sodalite-type Mg4N12P6S by r²SCAN -> averaged Mg self-IFC 155 N/m, averaged P self-IFC 795 N/m, averaged N self-IFC 463 N/m, averaged S self-IFC 125 N/m
neodymium antimonide (Fm-3m, #225) by HSE -> undoped Seebeck coefficient at 300 K -3 μV/K, undoped Seebeck coefficient at 600 K -7 μV/K, undoped Seebeck coefficient at 900 K -9 μV/K